Computed values

compound  symmetry  case  functional  remark  result
ScLa5O9  R3, No. 146  -  MACE-MPA-0 (machine-learned potential)  -  lowest optical phonon at the zone centre (negative if imaginary) 78.39 cm⁻¹
2H-NbLiS2  -  uniaxial strain ∥ [11-20]: -3.6%, transverse dimensions constant  DFT-PBEsol  -  lowest optical phonon at the zone centre (negative if imaginary) 64.95 cm⁻¹
ordered Sn0.5Ge0.5O2  P2/c, No. 13  under biaxial strain of -1.2% in the (100) plane  DFT (r2SCAN)  -  lowest optical phonon at the zone centre (negative if imaginary) 158.6 cm⁻¹; mean electronic relative permittivity 4.144; long-wavelength refractive index (mean over directions) 2.036
ordered AlP0.4As0.6  R3m, No. 160  -  PBE+D3(BJ)  -  lowest optical phonon at the zone centre (negative if imaginary) 54.94 cm⁻¹
ordered In0.5Ga0.5N  P-4m2, No. 115  under biaxial strain of +1% in the (001) plane  PBE+D4  -  lowest optical phonon at the zone centre (negative if imaginary) 146.6 cm⁻¹
Janus SnSSe  P3m1  +2.4% biaxial strain in the (0001) plane, other dimensions held  PBE+D3(BJ)  -  lowest optical phonon at the zone centre (negative if imaginary) 137.8 cm⁻¹
SnAl2BaO6  R32, No. 155  -  MACE-MPA-0+D3(BJ) (machine-learned potential)  -  lowest optical phonon at the zone centre (negative if imaginary) -219.9 cm⁻¹
hcp gold  P63/mmc, No. 194  -  DFT-PBEsol  -  lowest optical phonon at the zone centre (negative if imaginary) 43.50 cm⁻¹
wurtzite CdTe  P63mc  -  MACE-MPA-0 (machine-learned potential)  -  lowest optical phonon at the zone centre (negative if imaginary) 27.42 cm⁻¹
ordered Ge0.25Si0.75  R3m, No. 160  under biaxial strain of +2.4% in the (0001) plane  Tersoff (force field)  -  lowest optical phonon at the zone centre (negative if imaginary) 138.3 cm⁻¹
InGaAlP3  P3m1  -2.25% uniaxial strain along [1-100], other dimensions held  PET-OMAD-S (machine-learned potential)  -  lowest optical phonon at the zone centre (negative if imaginary) 51.26 cm⁻¹
Be2Na2AsSb  P-6m2, No. 187  -  DFT (LDA)  doubtful  lowest optical phonon at the zone centre (negative if imaginary) 64.70 cm⁻¹
YCr2B6  Immm  -  SevenNet-l3i5 (machine-learned potential)  -  lowest optical phonon at the zone centre (negative if imaginary) 141.7 cm⁻¹
Ga2TeSe  P63mc  -  PET-MAD-S 1.6+D3(BJ) (machine-learned potential)  -  lowest optical phonon at the zone centre (negative if imaginary) 17.93 cm⁻¹
Pb2SrTi3O9  Amm2  -  SevenNet-0 (machine-learned potential)  -  lowest optical phonon at the zone centre (negative if imaginary) 44.92 cm⁻¹
titanium dioxide (TiO2)  P3221, No. 154  with the lattice vectors of GeO2  DFT-PBEsol  -  lowest optical phonon at the zone centre (negative if imaginary) 112.3 cm⁻¹